First-principles data

With r²SCAN+rVV10, we obtain for MgGa2Te4 [R-3m] (remark: doubtful: the gap is so narrow that the bands may be inverted) an average electron effective mass of 0.10 m₀.
With DFT-LDA, we obtain for Na3AsS4 [Pmn21] an average electron effective mass of 0.52 m₀.